Compound  Space group  Case  observed  Functional  Remark  Result
V₇Mo  I4/mmm, no. 139  -  -  PET-OMat-S (machine-learned potential)  -  volume per atom 13.7 Å³ per atom
C₄H₄Cl₂HgN₂O  P2₁/c, no. 14  -  -  HSE06+D3  doubtful: two programs disagree under rVV10  conduction-band effective mass 2.57 m_e
B₃NAs₂  P3m1, no. 156  -  -  hybrid DFT (HSE06)  doubtful  theoretical E_gap 0.27 eV
Nb₃Ru₄Al  R3̄m, no. 166  -  -  PET-MAD-S 1.6 (machine-learned potential)  without LO-TO splitting  highest optical phonon frequency at Γ 278 1/cm
CoIr  P3m1, no. 156  -  -  DFT (r2SCAN)  -  D(E) averaged from about 0.2 eV below to about 0.2 eV above EF 1.070 states/eV per atom; mean Fermi velocity ⟨vF⟩ 3.237 10⁵ m/s; spin polarization P close to the Fermi level -20.15 %; highest spin moment of any atom 2.098 Bohr magnetons
Cr₃Mn  Cmcm, no. 63  keeping the Cr₃Ru lattice  -  DFT (PBEsol)  -  D(E) averaged from about 0.2 eV below to about 0.2 eV above EF 1.332 states/eV per atom
InAl2B5N8  P3m1  -  -  HSE06+D3(BJ)  -  volume per atom 10.7 Å³ per atom
Mn₄OsGe  Cmmm, no. 65  -  -  MACE-MPA-0 (machine-learned potential)  -  volume per atom 12.1 Å³ per atom
NbW₈  I4/mmm, no. 139  ε_biax = +3% in the (001) plane, all other strains zero  -  DFT (r2SCAN)  -  D(E) averaged from about 0.2 eV below to about 0.2 eV above EF 0.373 states/eV per atom; strain-induced change in total energy 58.92 meV per atom; mean biaxial stress (tension positive) 18.44 GPa
AgAlHBr3  P1  -  -  hybrid DFT (HSE06)  -  theoretical lowest direct band-gap energy E_dir 5.216 eV
CuGaSnSe₄  I4̄, no. 82  (001) in-plane biaxial strain of -1%  unstrained CuGaSnSe4 (tetragonal): band gap = 1.42 eV  DFT (r2SCAN)  -  theoretical E_gap 0.77 eV
ordered Hg₀.₅Zn₀.₅S₀.₅Se₀.₅  R3m, no. 160  -  -  hybrid DFT (HSE06)  -  enthalpy of formation -0.54 eV/atom
Hf₂Mn₃Ga  R3̄m, no. 166  at 5 GPa  -  TM  -  volume per atom 13.9 Å³ per atom
IrCo₂Ni₂Al₅  R3m, no. 160  -  -  HSEsol  -  theoretical E_gap 0.00 eV
ZrTiVSe₆  Cm, no. 8  -  -  r2SCAN+D3(BJ)  -  D(E) averaged from about 0.2 eV below to about 0.2 eV above EF 0.392 states/eV per atom; spin polarization P close to the Fermi level 65.61 %; highest spin moment of any atom 1.423 Bohr magnetons
Ag₃PtCu₂Al₁₀  Amm2, no. 38  -  -  DFT (r2SCAN)  -  D(E) averaged from about 0.4 eV below to about 0.4 eV above EF 0.342 states/eV per atom
Ni₄RhAl₅  P4/mmm, no. 123  -  -  PET-OMat-S (machine-learned potential)  without LO-TO splitting  highest optical phonon frequency at Γ 369 1/cm
HfTi₂Te₆  P3̄1m, no. 162  (0001) in-plane biaxial strain of -1.2%  -  r2SCAN+D3(BJ)  -  volume per atom 27.8 Å³ per atom
C₆H₉N₃S₂  P2₁, no. 4  -  -  HSE06+D3  -  lattice parameter a 6.046 angstrom; lattice parameter b 7.695 angstrom; c-axis length 10.21 angstrom; crystallographic density Dx 1.310 g/cm³; average nearest-neighbor distance ⟨dNN⟩ 1.176 angstrom; cell angle beta (conventional cell) 88.83 deg
Ba₃ZnAlSn₂  Imm2, no. 44  -  -  HISS+SOC  -  theoretical E_gap 0.00 eV
Zn3Se2Te  I-4m2  +1% uniaxial strain along [100]  -  WC+SOC  -  conduction-band effective mass 0.07 m_e
NbPdSi  Pnma, no. 62  ε_biax = +2% in the (001) plane, all other strains zero  -  r2SCAN+SOC  -  theoretical E_gap 0.00 eV
LaY₂ScP₄  Imma, no. 74  (001) in-plane biaxial strain of -1.5%  -  DFT (r2SCAN)  -  volume per atom 22.8 Å³ per atom
C₄Cl₃CoO₄Pb  R3, no. 146  keeping the C₄Cl₃CoO₄Ge lattice  -  HISS  -  theoretical lowest direct band-gap energy E_dir 4.188 eV; hole eff. mass (directional harmonic avg.) 3.461 m_e